Simulation summary

TS of the protolysis WBr5(g) + CH3OH(g) → W(CH3O)Br4(g) + HBr(g), doublet path by ωB97X-D3(BJ) -> d(W–Br) of the breaking bond 2.75 Å, Mayer bond order for the W-Br bond being cleaved 0.51, d(H–O) of the breaking bond 1.39 Å, Mayer bond order for the H-O bond being cleaved 0.23, incipient W–O bond distance 1.95 Å, Mayer bond order of the forming W-O bond 0.87